{"formula": "orthorhombic Rh₂Sn", "sg": "Pnma, no. 62", "case": "(100) slab, 11.0 Å thick film", "xc": "DFT-PBEsol", "γ_surf [J/m²]": 1.7}